DFT results

- β-Si3N4(0001) with 6.0 NH2 and 6.0 NH per nm², band of the symmetric N-H stretch of weakly hydrogen-bonded NH2 bonded to Si (3 modes per cell) at the reacting site before the step N-H* + Si(nPr)Cl3 → N-Si(nPr)Cl2* + HCl, 1.5 nm² cell: DFT (PBEsol) (remark: such values missed their lab check in r2SCAN+rVV10) harmonic wavenumber (intensity-weighted mean) 3366 cm-1